a mean-field microkinetic model on rev-vdW-DF2 (worse than guessing on published processes) gives thermal ALD cycle [RhCl(CO)<sub>2</sub>]2/purge/O<sub>2</sub>/purge for Rh growth on Rh(100) (doses: 10 Pa for 2 s then 100 Pa for 10 s, with 5 s purges) (remark: this model missed its lab check; the model has no sink for the precursor's carbon, so any that stays limits growth; saturation is unsure, as dense layers rebuild the surface; no growth of Rh, with solid RhO2 favoured; that may be false, as this functional puts deposition too far uphill) a net Rh gain per ALD cycle at a substrate temperature of 100 °C of 0.00 atoms/nm².